Computed values

Within r2SCAN, zirconium solute at the Σ11[1-10](332) symmetrical tilt grain boundary in face-centered cubic copper (Cu substitutional site, 0.7 Å off the boundary plane, 1 solute/1.20 nm²) (remark: this method missed its lab check) is found to have an energy change on moving the solute from a substitutional site in bulk Cu to the segregation site of -0.39 eV.